* O3-CoNaO2, under biaxial strain of +2% in the (0001) plane: AM05+U calculated band gap 2.18 eV